Computed values

We ran rev-vdW-DF2 on Hf(N(CH3)2)3Cp adsorbed on Si-terminated HfSi(210) (axes b < c < a) (remark: this method missed its lab check on binding energies) and found that its harmonic free energy of adsorption at 10 Pa (200 °C) is 0.06 eV, its harmonic free energy of adsorption at 10 Pa (300 °C) is 0.40 eV and its harmonic free energy of adsorption at 10 Pa (400 °C) is 0.74 eV.
We ran rev-vdW-DF2//r²SCAN+rVV10 on the etch step (*Si)GeCl3 + H(g) → *Si• + GeHCl3(g) (H• breaking the last Ge-Si back bond, from the Ge side; once the site has reacted with 2 Cl2) on (100)-oriented Si0.5Ge0.5 with a 2×1 surface whose dimer atoms each carry one Cl (at a site with one Ge that starts bonded to Cl at 2.18, Cl at 2.18, Cl at 2.20, Cl at 2.77 and Si at 2.53 Å, whose 2.53 Å bond breaks, 1.22 nm² cell) (remark: not checked against measurements; includes the strain of a crowded layer; one random arrangement of the alloy) and found that its adsorption energy before reaction (negative if bound) is -0.04 eV and its reaction energy (from the separated reactants to the separated products, at the best site found) is -3.19 eV.
We ran PBEsol + non-self-consistent spin-orbit coupling on rescaled r²SCAN geometries on a free-standing 1.34 nm diameter [100] nanowire of Al3Os2 (I4/mmm, no. 139) (32 atoms/cell, cell formula Al19Os13) (remark: functionals differ widely on its moments; its moments gain little, and may vanish with more k-points) and found that its density of states at the Fermi level is 0.564 states/(eV atom).
We ran r²SCAN on r²SCAN+rVV10 geometries on an In atom (in C2H6In; bonded to 2 C, and to 2 O of the surface) of the adsorbed product of the step O-H* + InMe3 → O-InMe2* + CH4 on hydroxylated bixbyite In2O3(111), with 3.4 bridging OH per nm² (coverage 0.56 per nm²) (remark: the product may have lower forms) and found that its Bader charge of In (ground state) is 1.40 e, its Bader charge of In (with the core hole, counting its charge) is 1.80 e and its adsorbate's gain of Bader electrons with the core hole (which overstates the charge transfer) is 0.24.